Calculated properties

InCsSe₂ [C2/c]; DFT (r2SCAN); formation energy per atom -1.12 eV/atom
B₂SbAs [Cm], uniaxial [100] strain of +3%; HSE12s; conduction-band effective mass 0.29 m_e
NiPtTi₂Si₂ [R3m], uniaxial [112̄0] strain of +2.4%; BLYP; theoretical E_g 0.84 eV
Ir₄LaCaAs₄ [P4/mmm]; vdW-DF-cx (remark: doubtful: it includes the strain energy of another functional's geometry); formation energy per atom -0.52 eV/atom